{"formula": "CsCu(OH)₂", "sg": "No. 14", "xc": "r²SCAN+rVV10", "enthalpy of formation [eV atom⁻¹]": -1.1}
{"formula": "NaAcPo2", "sg": "R-3m", "xc": "r²SCAN+rVV10", "enthalpy of formation [eV atom⁻¹]": -1.4}
{"formula": "TiRe2Os3C2", "sg": "P-6m2", "xc": "PBEsol", "enthalpy of formation [eV atom⁻¹]": -0.1}
{"formula": "RbPb₂Cl₅", "sg": "No. 140", "xc": "r²SCAN+rVV10", "enthalpy of formation [eV atom⁻¹]": -1.7}
{"formula": "Na3VOS3", "sg": "Cmc21", "xc": "r2SCAN", "enthalpy of formation [eV atom⁻¹]": -1.6}
{"formula": "Ca₂DySi₃", "sg": "No. 63", "xc": "r2SCAN", "enthalpy of formation [eV atom⁻¹]": -0.7}
{"formula": "Rb₄Zr₆SbTe₁₁", "sg": "No. 6", "xc": "r2SCAN", "enthalpy of formation [eV atom⁻¹]": -1.1}
{"formula": "TaIrTe2", "sg": "P3m1", "xc": "r²SCAN+rVV10", "enthalpy of formation [eV atom⁻¹]": -0.4}
{"formula": "LiBaCuGe", "sg": "No. 11", "xc": "PBE", "enthalpy of formation [eV atom⁻¹]": -0.3}
{"formula": "BaZn(CO₃)₂", "sg": "No. 148", "xc": "r2SCAN", "enthalpy of formation [eV atom⁻¹]": -2.0}
{"formula": "BaHo₃Ir₃", "sg": "No. 129", "xc": "r2SCAN", "enthalpy of formation [eV atom⁻¹]": -0.8}
{"formula": "KPdGe", "sg": "No. 129", "xc": "r²SCAN+rVV10", "enthalpy of formation [eV atom⁻¹]": -0.4}